DFT results

tetragonal Mg2AuGa8 (P4/mmm)
functional: r²SCAN
width of the hyperbolic region: 0.00 eV
interband ε2 averaged over 800–2500 nm: 84

hexagonal DyPt4In4 (P6_3/mmc)
functional: r²SCAN
width of the hyperbolic region: 0.00 eV
interband ε2 averaged over 800–2500 nm: 28

orthorhombic La2MgZn5 (Cmcm)
functional: r²SCAN
width of the hyperbolic region: 0.00 eV
interband ε2 averaged over 800–2500 nm: 49

CuAs2Se (P3m1)
functional: r²SCAN+rVV10
width of the hyperbolic region: 0.00 eV
interband ε2 averaged over 800–2500 nm: 12

monoclinic Ba3Au4Zn7 (C2/m)
functional: r²SCAN
width of the hyperbolic region: 0.00 eV
interband ε2 averaged over 800–2500 nm: 42

orthorhombic ScMoAl (Amm2)
functional: r²SCAN
width of the hyperbolic region: 0.00 eV
interband ε2 averaged over 800–2500 nm: 45

Zr5RuRh2 (Pbam)
functional: r²SCAN
width of the hyperbolic region: 0.00 eV
interband ε2 averaged over 800–2500 nm: 52

orthorhombic TiVMo14 (Cmmm)
functional: r²SCAN
width of the hyperbolic region: 0.00 eV
interband ε2 averaged over 800–2500 nm: 36

monoclinic Y6Si2SbSe3 (C2/m)
functional: r²SCAN+rVV10
width of the hyperbolic region: 0.00 eV
interband ε2 averaged over 800–2500 nm: 5.1

Sr3Pt2Au2Ge4 (Immm)
functional: r²SCAN
width of the hyperbolic region: 0.04 eV
interband ε2 averaged over 800–2500 nm: 23

Pd2InSn (Imma)
functional: r²SCAN
width of the hyperbolic region: 0.00 eV
interband ε2 averaged over 800–2500 nm: 39

tetragonal MnCuZn4 (P4/mmm)
functional: r²SCAN
width of the hyperbolic region: 0.00 eV
interband ε2 averaged over 800–2500 nm: 27

hexagonal RhZnIn (P-62m)
functional: r²SCAN
width of the hyperbolic region: 0.00 eV
interband ε2 averaged over 800–2500 nm: 35

tetragonal Ta3Ge2 (P4/mbm)
functional: r²SCAN
width of the hyperbolic region: 0.00 eV
interband ε2 averaged over 800–2500 nm: 40

LaCu2Al10 (Fmmm)
functional: r²SCAN
width of the hyperbolic region: 0.00 eV
interband ε2 averaged over 800–2500 nm: 84

SrMgPd5P2 (P4/mmm)
functional: r²SCAN
width of the hyperbolic region: 0.00 eV
interband ε2 averaged over 800–2500 nm: 40